Computed values

Compound	Symmetry	Method	Net moment [μB/atom]
Bi2O2S	Pnnm, orthorhombic	PBE	0.00
FeBaAs2	Imm2, orthorhombic	r2SCAN	0.00
TaPbS2	P63/mmc, hexagonal	r2SCAN+rVV10	0.00
Co4Fe7Si5	P-43m, cubic	r2SCAN	1.00
BeSrI4	P4/nbm, tetragonal	r2SCAN+rVV10	0.00
PtO2H	Pmn21, orthorhombic	HSE06	0.00
FeKS2	I-4m2, tetragonal	PBE	0.00
YbAgSb	P63mc	r2SCAN	0.00